HSE06 hybrid DFT predicts that Au$_{2}$CuAl (space group Cmmm) (fixed Pd$_{2}$CuAl cell) has a calculated band gap of 0.0 eV.